PBEsol (partly with r²SCAN force constants) + T-matrix and Boltzmann transport gives a Fe dopant on an Al site in zinc-blende aluminium phosphide (neutral, 5 unpaired electrons, 1e20 defects/cm³) (remark: the same calculation in r2SCAN missed its lab check; leaves out scattering by the defect's spin or reorientation) an average phonon-defect scattering rate at 1 THz due to force-constant changes only of 0.070 ns⁻¹, an average phonon-defect scattering rate at 1.5 THz due to force-constant changes only of 0.40 ns⁻¹, an average phonon-defect scattering rate at 2 THz due to force-constant changes only of 1.4 ns⁻¹, an average phonon-defect scattering rate at 3 THz due to force-constant changes only of 10 ns⁻¹, an average phonon-defect scattering rate at 4 THz due to force-constant changes only of 29 ns⁻¹ and an average phonon-defect scattering rate at 6 THz due to force-constant changes only of 41 ns⁻¹.

HSE06 (partly with r²SCAN force constants) + T-matrix and Boltzmann transport predicts that an As interstitial defect in 3C-gallium(III) phosphide (charge -1, no free-carrier scattering, 1e20 defects/cm³) (remark: the same calculation in r2SCAN missed its lab check on dopants that give free carriers; the defect's scattering is probably a little low; from a small supercell, whose images affect the defect strongly) has an average phonon-defect scattering rate at 0.5 THz due to force-constant changes only of 0.12 ns⁻¹, an average phonon-defect scattering rate at 1 THz due to force-constant changes only of 2.9 ns⁻¹, an average phonon-defect scattering rate at 1.5 THz due to force-constant changes only of 41 ns⁻¹, an average phonon-defect scattering rate at 2 THz due to force-constant changes only of 140 ns⁻¹ and an average phonon-defect scattering rate at 3 THz due to force-constant changes only of 92 ns⁻¹.

HSE06 (partly with r²SCAN force constants) + T-matrix and Boltzmann transport gives a Co interstitial defect in w-aluminum nitride (charge +1, 2 unpaired electrons, no free-carrier scattering, 1e20 defects/cm³) (remark: the same calculation in r2SCAN missed its lab check on dopants that give free carriers; the defect's scattering is probably a little low; leaves out scattering by the defect's spin or reorientation) an average phonon-defect scattering rate at 2 THz due to force-constant changes only of 0.067 ns⁻¹, an average phonon-defect scattering rate at 3 THz due to force-constant changes only of 0.40 ns⁻¹, an average phonon-defect scattering rate at 4 THz due to force-constant changes only of 1.5 ns⁻¹, an average phonon-defect scattering rate at 6 THz due to force-constant changes only of 17 ns⁻¹, an average phonon-defect scattering rate at 8 THz due to force-constant changes only of 83 ns⁻¹ and an average phonon-defect scattering rate at 12 THz due to force-constant changes only of 110 ns⁻¹.

HSE06 (partly with r²SCAN force constants) + T-matrix and Boltzmann transport gives a F interstitial defect in B3 aluminum arsenide (charge -1, no free-carrier scattering, 1e20 defects/cm³) (remark: the same calculation in r2SCAN missed its lab check on dopants that give free carriers; the defect's scattering is probably a little low) an average phonon-defect scattering rate at 0.5 THz due to force-constant changes only of 0.016 ns⁻¹, an average phonon-defect scattering rate at 1 THz due to force-constant changes only of 0.29 ns⁻¹, an average phonon-defect scattering rate at 1.5 THz due to force-constant changes only of 1.9 ns⁻¹, an average phonon-defect scattering rate at 2 THz due to force-constant changes only of 12 ns⁻¹, an average phonon-defect scattering rate at 3 THz due to force-constant changes only of 62 ns⁻¹ and an average phonon-defect scattering rate at 4 THz due to force-constant changes only of 46 ns⁻¹.

PBEsol (partly with r²SCAN force constants) + T-matrix and Boltzmann transport predicts that a substitutional W impurity in cubic diamond (carbon) (charge -1, 1 unpaired electron, no free-carrier scattering, 1e20 defects/cm³) (remark: the same calculation in r2SCAN missed its lab check on dopants that give free carriers; leaves out scattering by the defect's spin or reorientation; rough, as its electronic state depends on the k-points; rough, as its distortion may be an artifact of one k-point; the force constants are rough; sensitive to a small gap between the defect's levels) has an average phonon-defect scattering rate at 4 THz due to force-constant changes only of 2.6 ns⁻¹, an average phonon-defect scattering rate at 6 THz due to force-constant changes only of 20 ns⁻¹, an average phonon-defect scattering rate at 8 THz due to force-constant changes only of 130 ns⁻¹, an average phonon-defect scattering rate at 12 THz due to force-constant changes only of 210 ns⁻¹, an average phonon-defect scattering rate at 16 THz due to force-constant changes only of 220 ns⁻¹ and an average phonon-defect scattering rate at 24 THz due to force-constant changes only of 110 ns⁻¹.

HSE06 (partly with r²SCAN force constants) + T-matrix and Boltzmann transport predicts that a Si dopant on an O site in beta-gallium(III) oxide (space group C2/m, monoclinic) (threefold (two tetrahedral Ga neighbors) O site, neutral, Si relaxed off the site, 1e20 defects/cm³) (remark: the same calculation in r2SCAN missed its lab check) has an average phonon-defect scattering rate at 1.5 THz due to force-constant changes only of 3.0 ns⁻¹, an average phonon-defect scattering rate at 2 THz due to force-constant changes only of 15 ns⁻¹, an average phonon-defect scattering rate at 3 THz due to force-constant changes only of 130 ns⁻¹, an average phonon-defect scattering rate at 4 THz due to force-constant changes only of 130 ns⁻¹ and an average phonon-defect scattering rate at 6 THz due to force-constant changes only of 130 ns⁻¹.

HSE06 (partly with r²SCAN force constants) + T-matrix and Boltzmann transport gives Sb on Zr's site in monoclinic ZrO2 (space group P21/c) (charge +1, no free-carrier scattering, 1e20 defects/cm³) (remark: the same calculation in r2SCAN missed its lab check on dopants that give free carriers; the defect's scattering is probably a little low; the host's anharmonic force constants fit less well than usual) an average phonon-defect scattering rate at 1.5 THz due to force-constant changes only of 1.8 ns⁻¹, an average phonon-defect scattering rate at 2 THz due to force-constant changes only of 6.9 ns⁻¹, an average phonon-defect scattering rate at 3 THz due to force-constant changes only of 60 ns⁻¹, an average phonon-defect scattering rate at 4 THz due to force-constant changes only of 58 ns⁻¹ and an average phonon-defect scattering rate at 6 THz due to force-constant changes only of 68 ns⁻¹.

r²SCAN + T-matrix and Boltzmann transport gives a Ni dopant on a Si site in 4H-silicon carbide (space group P6$_3$mc, hexagonal) (4H polytype, hexagonal (h) Si site, charge -2, 2 unpaired electrons, no free-carrier scattering, 1e20 defects/cm³) (remark: this method missed its lab check on dopants that give free carriers; the defect's scattering is probably a little low; leaves out scattering by the defect's spin or reorientation) an average phonon-defect scattering rate at 2 THz due to force-constant changes only of 0.52 ns⁻¹, an average phonon-defect scattering rate at 3 THz due to force-constant changes only of 3.0 ns⁻¹, an average phonon-defect scattering rate at 4 THz due to force-constant changes only of 13 ns⁻¹, an average phonon-defect scattering rate at 6 THz due to force-constant changes only of 150 ns⁻¹, an average phonon-defect scattering rate at 8 THz due to force-constant changes only of 150 ns⁻¹ and an average phonon-defect scattering rate at 12 THz due to force-constant changes only of 92 ns⁻¹.

r²SCAN + T-matrix and Boltzmann transport gives a Cr dopant on an Al site in α-aluminum oxide (charge -1, 4 unpaired electrons, no free-carrier scattering, 1e20 defects/cm³) (remark: this method missed its lab check on dopants that give free carriers; the defect's scattering is probably a little low; leaves out scattering by the defect's spin or reorientation) an average phonon-defect scattering rate at 2 THz due to force-constant changes only of 4.5 ns⁻¹, an average phonon-defect scattering rate at 3 THz due to force-constant changes only of 46 ns⁻¹, an average phonon-defect scattering rate at 4 THz due to force-constant changes only of 190 ns⁻¹, an average phonon-defect scattering rate at 6 THz due to force-constant changes only of 83 ns⁻¹, an average phonon-defect scattering rate at 8 THz due to force-constant changes only of 92 ns⁻¹ and an average phonon-defect scattering rate at 12 THz due to force-constant changes only of 110 ns⁻¹.

r²SCAN + T-matrix and Boltzmann transport predicts that a Fe dopant on an In site in bixbyite indium(III) oxide (space group Ia$\bar{3}$, cubic) (S6-symmetric In site, charge +1, 4 unpaired electrons, no free-carrier scattering, 1e20 defects/cm³) (remark: this method missed its lab check on dopants that give free carriers; the defect's scattering is probably a little low; leaves out scattering by the defect's spin or reorientation; the change in the bonds probably reaches beyond the atoms calculated) has an average phonon-defect scattering rate at 0.5 THz due to force-constant changes only of 0.025 ns⁻¹, an average phonon-defect scattering rate at 1 THz due to force-constant changes only of 0.35 ns⁻¹, an average phonon-defect scattering rate at 1.5 THz due to force-constant changes only of 1.6 ns⁻¹, an average phonon-defect scattering rate at 2 THz due to force-constant changes only of 5.5 ns⁻¹, an average phonon-defect scattering rate at 3 THz due to force-constant changes only of 51 ns⁻¹ and an average phonon-defect scattering rate at 4 THz due to force-constant changes only of 65 ns⁻¹.

HSE06 (partly with r²SCAN force constants) + T-matrix and Boltzmann transport predicts that a P dopant on a Zn site in zinc telluride (ZnTe) (space group F$\bar{4}$3m, cubic) (charge +1, no free-carrier scattering, 1e20 defects/cm³) (remark: the same calculation in r2SCAN missed its lab check on dopants that give free carriers; the defect's scattering is probably a little low; from a small supercell, whose images affect the defect strongly) has an average phonon-defect scattering rate at 0.5 THz due to force-constant changes only of 3.3 ns⁻¹, an average phonon-defect scattering rate at 1 THz due to force-constant changes only of 220 ns⁻¹, an average phonon-defect scattering rate at 1.5 THz due to force-constant changes only of 64 ns⁻¹ and an average phonon-defect scattering rate at 2 THz due to force-constant changes only of 42 ns⁻¹.

HSE06 (partly with r²SCAN force constants) + T-matrix and Boltzmann transport predicts that a substitutional Sr impurity in diamond cubic silicon (charge +1, 1 unpaired electron, Sr relaxed off the site, no free-carrier scattering, 1e20 defects/cm³) (remark: the same calculation in r2SCAN missed its lab check on dopants that give free carriers; leaves out scattering by the defect's spin or reorientation; rough, as its spin state depends on the k-points; rough, as an atom is too loosely held to be harmonic) has an average phonon-defect scattering rate at 1 THz due to force-constant changes only of 0.59 ns⁻¹, an average phonon-defect scattering rate at 1.5 THz due to force-constant changes only of 19 ns⁻¹, an average phonon-defect scattering rate at 2 THz due to force-constant changes only of 190 ns⁻¹, an average phonon-defect scattering rate at 3 THz due to force-constant changes only of 150 ns⁻¹, an average phonon-defect scattering rate at 4 THz due to force-constant changes only of 190 ns⁻¹ and an average phonon-defect scattering rate at 6 THz due to force-constant changes only of 200 ns⁻¹.

r²SCAN + T-matrix and Boltzmann transport predicts that Au on Zn's site in ZnInGaO4 (space group R3m) (ordered model, charge +1, no free-carrier scattering, 1e20 defects/cm³) (remark: this method missed its lab check on dopants that give free carriers; the defect's scattering is probably a little low; the real, disordered material conducts heat much less well) has an average phonon-defect scattering rate at 1.5 THz due to force-constant changes only of 1.9 ns⁻¹.

HSE06 (partly with r²SCAN force constants) + T-matrix and Boltzmann transport gives a Co dopant on a Zn site in wurtzite zinc(II) oxide (neutral, 3 unpaired electrons, 1e20 defects/cm³) (remark: the same calculation in r2SCAN missed its lab check; leaves out scattering by the defect's spin or reorientation; the change in the bonds probably reaches beyond the atoms calculated) an average phonon-defect scattering rate at 1.5 THz due to force-constant changes only of 0.022 ns⁻¹, an average phonon-defect scattering rate at 2 THz due to force-constant changes only of 0.057 ns⁻¹, an average phonon-defect scattering rate at 3 THz due to force-constant changes only of 0.39 ns⁻¹ and an average phonon-defect scattering rate at 4 THz due to force-constant changes only of 0.40 ns⁻¹.

PBEsol (partly with r²SCAN force constants) + T-matrix and Boltzmann transport predicts that a H interstitial defect in rutile germania (charge +1, no free-carrier scattering, 1e20 defects/cm³) (remark: the same calculation in r2SCAN missed its lab check on dopants that give free carriers; the defect's scattering is probably a little low) has an average phonon-defect scattering rate at 1.5 THz due to force-constant changes only of 0.17 ns⁻¹, an average phonon-defect scattering rate at 2 THz due to force-constant changes only of 0.47 ns⁻¹, an average phonon-defect scattering rate at 3 THz due to force-constant changes only of 2.4 ns⁻¹, an average phonon-defect scattering rate at 4 THz due to force-constant changes only of 11 ns⁻¹, an average phonon-defect scattering rate at 6 THz due to force-constant changes only of 31 ns⁻¹ and an average phonon-defect scattering rate at 8 THz due to force-constant changes only of 30 ns⁻¹.

r²SCAN + T-matrix and Boltzmann transport predicts that a F dopant on a P site in zinc-blende boron phosphide (charge -1, 1 unpaired electron, F relaxed off the site, no free-carrier scattering, 1e20 defects/cm³) (remark: this method missed its lab check on dopants that give free carriers; leaves out scattering by the defect's spin or reorientation) has an average phonon-defect scattering rate at 1.5 THz due to force-constant changes only of 0.20 ns⁻¹, an average phonon-defect scattering rate at 2 THz due to force-constant changes only of 0.69 ns⁻¹, an average phonon-defect scattering rate at 3 THz due to force-constant changes only of 6.1 ns⁻¹, an average phonon-defect scattering rate at 4 THz due to force-constant changes only of 240 ns⁻¹, an average phonon-defect scattering rate at 6 THz due to force-constant changes only of 130 ns⁻¹ and an average phonon-defect scattering rate at 8 THz due to force-constant changes only of 130 ns⁻¹.